GGA-PBE predicts that phosphorus on the carbon site (P_C) in hexagonal Ti2ZrC (P6_3/mmc) (doped with 25% phosphorus) has an average DOS within approximately ±0.4 eV of the Fermi level of 0.897 states/eV per atom.

GGA-PBEsol predicts that Sb substituting for Ge in Mn2IrGe (F-43m) (25% Sb) has an average DOS within approximately ±0.4 eV of the Fermi level of 0.734 states/eV per atom, a near-EF spin polarization of 78.98 %, a net μ_spin per cell of 13.02 μB and a maximum local spin moment of 3.048 μB.